rev-vdW-DF2 run on tetragonal ZrSiSe (space group P4/nmm) finished: net magnetization = 0.0 Bohr magnetons per atom
HSE06 run on cubic La2BaTe4 (space group Fd-3m) finished: net magnetization = 0.0 Bohr magnetons per atom
r2SCAN+rVV10 run on hexagonal In2GeSe4 (space group P6_3mc) finished: net magnetization = 0.0 Bohr magnetons per atom
vdW-DF3-opt2 run on rhombohedral ordered PtTe0.25Se0.75 (space group R3m) finished: net magnetization = 0.0 Bohr magnetons per atom